{"compound": "Ir(111), with a quarter layer of O in fcc hollows (2×2)", "system": "surface Ir atom (bonded to 9 Ir, and to Cl of the adsorbate; 1.2 Å below the adsorbate-free surface's top heavy atom; one of 3 alike) beside reacted TaCl5 (split into Cl4Ta (on Ir and O) and Cl (on Ir)), coverage 0.98 per nm²", "method": "r²SCAN on r²SCAN+rVV10 geometries", "remark": "other products may be lower", "Bader charge on Ir in the ground state [e]": 0.13, "Ir Bader charge (core-hole state, incl. hole charge) [e]": -0.04, "peak-to-peak variation of the initial-state iridium 4f7/2 shift among like atoms [eV]": 0.07}